| Crystal | System | Functional | Remark | Solute segregation energy with respect to its preferred site in bulk CoSi2 (negative = favourable) [eV] |
|---|---|---|---|---|
| C interstitial at the 61.9° Σ17 (1 -5 5)/(-7 -1 1) asymmetric GB of CaF2-type CoSi2 | site at rank 3 of 107 in descending stability according to a machine-learned interatomic potential, solute atoms per area 0.99 nm⁻² | PBEsol | not checked against measurements; may depend on the cell's size | -0.36 |